First-principles data

wurtzite GaN [P63mc], neutral Ga vacancy, 36-atom cell, N-rich; PBE (remark: doubtful: it includes the strain energy of another functional's geometry); formation energy 6.68 eV
BaSe3 [P-421m], neutral Se interstitial, 32-atom cell, Se-rich; TPSS (remark: doubtful: it includes the strain energy of another functional's geometry); formation energy 1.46 eV
LiAlBr4 [Cmmm], V_Li^×, 48-atom cell, chemical potentials of the pure elements; PBEsol; formation energy 3.57 eV
Ge5Si7 [Cm], neutral Ge vacancy (site 2 of 5), 36-atom cell, Ge-rich; PBE (remark: doubtful: it includes the strain energy of another functional's geometry); formation energy 3.17 eV
TiSi4C5 [R3m], C_i^×, 40-atom cell, chemical potentials of the pure elements; LDA (remark: doubtful: it includes the strain energy of another functional's geometry); formation energy 1.35 eV
WO3 [P4/nmm], V_W^×, W-rich limit, 32-atom supercell; PBE (remark: doubtful); formation energy 17.48 eV
BaSr4O5 [Immm], neutral O vacancy (site 3 of 3), 30-atom cell, from the pure elements; LDA (remark: doubtful: it includes the strain energy of another functional's geometry); formation energy 6.81 eV
NaCl-type NaBr, V_Na^×, Na-rich limit, 32-atom supercell; LDA (remark: doubtful: it includes the strain energy of another functional's geometry); formation energy 4.80 eV
CaGa2S4 [Cccm], V_Ca^×, 28-atom cell, chemical potentials of the pure elements; PBEsol; formation energy 7.29 eV
Ga2CS [R3m], V_Ga^× (3-fold site), 28-atom cell, chemical potentials of the pure elements; PBEsol+D3(BJ) (remark: doubtful: it includes the strain energy of another functional's geometry); formation energy 5.18 eV
ordered Ta0.5Nb0.5P [Cm], H_i^×, 24-atom cell, chemical potentials of the pure elements; r²SCAN; formation energy 0.00 eV
In3Ga3As5Sb [P3m1], V_Ga^× (site 2 of 3), 36-atom cell, chemical potentials of the pure elements; LDA (remark: doubtful: it includes the strain energy of another functional's geometry); formation energy 1.44 eV
ordered GaP0.4As0.6 [Cm], V_As^× (site 1 of 2), 30-atom cell, chemical potentials of the pure elements; PET-OMat-S+D3(BJ) (machine-learned potential); formation energy 3.04 eV
ScInYGaN4 [P2/m], neutral Y vacancy, 32-atom cell, from the pure elements; optB88-vdW (remark: doubtful: it includes the strain energy of another functional's geometry); formation energy 7.93 eV
ordered Mo0.5W0.5S2, V_S^× (next to 1 Mo and 2 W) in a sheet, 36-atom cell, chemical potentials of the pure elements; PBEsol; formation energy 3.03 eV
Nb [Im-3m], V_Nb^×, 32-atom cell, chemical potentials of the pure elements; PBEsol (remark: doubtful: it includes the strain energy of another functional's geometry); formation energy 2.95 eV [experiment: Nb (bcc, Im-3m): vacancy formation energy = 2.75 eV]
Ge2Si [Pmn21], V_Ge^× (next to 4 Si), Ge-rich limit, 24-atom supercell; r²SCAN (remark: doubtful); formation energy 3.00 eV
TiAg [P4/nmm], Ti_i^×, Ag-rich limit, 32-atom supercell; LDA; formation energy 3.87 eV
Cd4Zn4STe7 [P1], V_Cd^× (site 3 of 4), 32-atom cell, chemical potentials of the pure elements; PBEsol (remark: doubtful: it includes the strain energy of another functional's geometry); formation energy 2.39 eV
Tl3ClBr2 [P-6m2], V_Cl^×, biaxial ε∥ = -2.4%, (0001) plane in the ordered lattice's basis, cell size 24 atoms, μi at pure-element values; PBE; formation energy 3.08 eV
Zr3GeO8 [I-42m], neutral O vacancy (4-fold site), 24-atom cell, from the pure elements; PBEsol; formation energy 4.04 eV
BaI2 [P31m], V_I^× (4-fold site), Ba-rich limit, 27-atom supercell; PBEsol (remark: doubtful: it includes the strain energy of another functional's geometry); formation energy 0.55 eV
ZrWN2 [P-6m2], neutral N vacancy (next to 3 W and 2 Zr), 32-atom cell, from the pure elements; PET-OMat-S (machine-learned potential); formation energy 2.40 eV
HgSnCO [R3m], V_Hg^×, 64-atom cell, chemical potentials of the pure elements; PBE; formation energy 2.12 eV